Q: What does r²SCAN give for Ga2AlPSb2 (P3m1, no. 156) (+1.5% strain applied along the [1-100] axis)?
A: The avg. transverse strain ε_T is -0.337 %.